Computed values

1. Pd$_{4}$Pb in I4/m, (110) surface: DFT (r2SCAN) surface energy 1.30 J/m²
2. Cs2InIrTe2Se2 in R-3m: DFT (r2SCAN) volume 30.9 Å³ per atom
3. Mg$_{2}$NiIr$_{2}$Si in Cmcm: DFT (r2SCAN) shear modulus 83 GPa, Young's modulus 216 GPa
4. Ba$_{2}$NiPtO$_{6}$ in P2$_{1}$/m: r²SCAN+U bulk modulus 82 GPa
5. Zr$_{2}$Ni$_{5}$Rh in Amm2: DFT (r2SCAN) energy of formation -0.48 eV per atom
6. Ta7S12 in C2/m: r²SCAN+rVV10 density 7.78 g/cm³, energy above competing phases 17 meV/atom, cohesive energy 6.26 eV/atom, states at Fermi level 0.39 per eV per atom
7. ordered Co$_{3}$Ge$_{0.5}$Si$_{0.5}$ in Pmmn, double counting: fixed, kelvin: 600: r²SCAN+DMFT at 600 K with a fixed double counting magnetic ions' share of the states at the poorer edge of the gap by DMFT, taken as 0 if there is no gap or a wide band sets it 0.00 %
8. NdCdAsO in P4/nmm: hybrid DFT (HSE06) (remark: 4f levels left out) calculated least direct gap 1.68 eV, calculated band gap with spin-orbit coupling 1.58 eV
9. Sc$_{2}$O$_{2}$Te in P2$_{1}$/m: DFT (r2SCAN) net moment 0.00 μB per atom
10. Sc$_{3}$Hf$_{2}$In$_{3}$ in P6$_{3}$/mcm: DFT (r2SCAN) (remark: the magnetic order is undecided) net moment 0.00 μB per atom
11. SrNb$_{2}$Se$_{4}$ in Pbcm, (010) surface: DFT (r2SCAN) ionization potential 1.47 eV
12. Co$_{2}$NiGe$_{3}$ in Pnma, (031) surface, slab: large: DFT (r2SCAN) adsorption energy of Cl by r2SCAN -0.99 eV